[r2SCAN ΔSCF on HSE06 geometries] SiO2 on (001) silicon, Si atom (bonded to 3 O at 1.64 to 1.69 Å and 1 S at 2.00 Å; bonded to the added S; 3.1 Å into the amorphous SiO2 from the interface) at a Si dangling bond (backed by three O) with added S (charge -1; 2.9 Å into the amorphous SiO2 from the interface) in a stack (remark: atoms' shifts narrowly missed their lab check; one small model of the interface; the frozen core made Si's shifts 12% too large in test molecules): core-level Si 2p binding-energy shift (relative to the same atom without the defect) = -1.51 eV
[PBEsol ΔSCF on HSE06 geometries] SiO2 on 4H-SiC(11-20), Si atom (bonded to 3 O at 1.62 to 1.65 Å and 1 Si at 2.49 Å; 1.3 Å from the defect's centre; 3.8 Å into the amorphous SiO2 from the interface) at an O vacancy (charge 0; 3.9 Å into the amorphous SiO2 from the interface) in a stack (remark: atoms' shifts narrowly missed their lab check; one small model of the interface; the frozen core made Si's shifts 12% too large in test molecules): core-level Si 2p binding-energy shift (relative to the same atom without the defect) = -0.53 eV, initial-state part of the Si 2p shift (relative to the same atom without the defect) = -0.06 eV, final-state (screening) part of the Si 2p shift (relative to the same atom without the defect) = -0.47 eV